Relaxed structures from a DFT study of the reaction InMe3 → InMe2* + Me* (dissociative adsorption) on bare rutile TiO2(110)

They can include metastable forms and reference structures, such as a clean host or a free molecule. Learned potentials proposed many of the starting structures, and made any amorphous part.

A slab (C3H21InO78Ti36), relaxed in r2SCAN+rVV10 with the first 54 atoms held:
139
Lattice="10.9719 0 0 3.3121 10.4601 0 0 0 27.5" pbc="T T F"
H 0.693 0.504 6
H 3.074 2.247 6
H 5.455 3.991 6
H 7.835 5.734 6
H 10.216 7.477 6
H 12.597 9.221 6
H 6.201 1.511 6.433
O 2.484 1.582 6.391
O 4.865 3.325 6.391
H 8.581 3.255 6.433
H 10.962 4.998 6.433
O 7.245 5.068 6.391
H 2.371 6.741 6.433
O 9.626 6.812 6.391
H 4.751 8.485 6.433
O 12.007 8.555 6.391
H 7.132 10.228 6.433
O 3.415 10.298 6.391
O 6.676 0.872 7.001
O 9.057 2.615 7.001
O 11.438 4.358 7.001
O 2.846 6.102 7.001
O 5.227 7.845 7.001
O 7.608 9.588 7.001
Ti 0 0 8.27
Ti 5.486 0 8.27
O 9.032 0.152 8.27
O 4.321 1.591 8.27
Ti 2.381 1.743 8.27
Ti 7.867 1.743 8.27
O 11.413 1.895 8.27
O 6.701 3.335 8.27
Ti 4.761 3.487 8.27
Ti 10.247 3.487 8.27
O 2.822 3.639 8.27
O 9.082 5.078 8.27
Ti 1.656 5.23 8.27
Ti 7.142 5.23 8.27
O 5.202 5.382 8.27
O 11.463 6.821 8.27
Ti 4.037 6.973 8.27
Ti 9.523 6.973 8.27
O 7.583 7.125 8.27
O 2.871 8.565 8.27
Ti 6.417 8.717 8.27
Ti 11.903 8.717 8.27
O 9.964 8.869 8.27
O 5.252 10.308 8.27
O 6.676 0.872 9.538
O 9.057 2.615 9.538
O 11.438 4.358 9.538
O 2.846 6.102 9.538
O 5.227 7.845 9.538
O 7.608 9.588 9.538
O 2.399 1.735 10.299
O 4.785 3.487 10.296
O 7.16 5.224 10.297
O 9.53 6.956 10.295
O 11.925 8.705 10.294
O 3.335 10.45 10.306
Ti 3.619 2.649 11.415
Ti 10.703 7.79 11.411
O 8.643 0.694 11.54
Ti 1.239 0.845 11.469
O 4.749 1.031 11.548
O 11.017 2.435 11.549
O 7.126 2.76 11.547
O 9.574 9.421 11.545
Ti 13.104 9.574 11.462
Ti 6.673 0.867 11.588
Ti 9.092 2.605 11.593
O 2.426 4.184 11.56
Ti 6.038 4.397 11.567
O 9.51 4.5 11.559
O 4.796 5.937 11.564
Ti 8.28 6.051 11.569
O 11.877 6.25 11.563
O 7.192 7.688 11.568
O 3.289 8.005 11.565
O 5.677 9.753 11.566
Ti 11.449 4.343 11.705
Ti 2.862 6.094 11.679
Ti 5.241 7.83 11.684
Ti 7.64 9.573 11.701
O 2.398 1.735 12.844
O 4.767 3.473 12.833
O 7.155 5.223 12.808
O 9.551 6.968 12.831
O 11.915 8.703 12.824
O 3.334 10.453 12.839
O 6.678 0.874 13.515
O 9.076 2.608 13.519
O 2.846 6.092 13.541
O 5.24 7.856 13.538
O 11.434 4.327 13.558
O 7.646 9.607 13.554
Ti 2.408 1.732 14.628
Ti 4.773 3.498 14.619
Ti 9.536 6.943 14.619
Ti 11.908 8.715 14.604
Ti 3.314 10.458 14.631
Ti 7.847 1.781 14.722
O 9.065 0.121 14.872
O 6.671 3.346 14.942
O 7.652 7.118 14.946
O 4.318 1.626 14.984
O 11.452 1.845 14.981
Ti 10.269 3.478 15.047
O 2.856 3.59 14.964
O 9.09 5.111 14.976
Ti 1.673 5.23 15.018
O 5.204 5.329 14.963
O 11.451 6.849 14.957
Ti 4.038 6.976 15.007
O 2.85 8.604 14.967
Ti 6.422 8.717 15.007
O 10.012 8.823 14.961
O 5.243 10.341 14.968
Ti 8.814 10.441 15.045
Ti 7.141 5.259 15.175
O 6.793 0.853 16.085
O 9.014 2.557 16.094
O 11.441 4.337 16.104
O 2.851 6.102 16.085
O 5.251 7.832 16.075
O 7.636 9.591 16.1
C 7.119 5.3 17.246
H 10.656 0.245 17.426
H 12.818 9.351 17.511
H 6.266 4.736 17.625
H 8.049 4.87 17.623
H 7.023 6.342 17.558
In 8.195 1.31 17.768
C 13.084 10.317 17.94
H 5.944 2.571 18.535
H 13.353 10.16 18.984
C 6.864 2.355 19.076
H 7.3 3.285 19.433
H 6.637 1.714 19.927
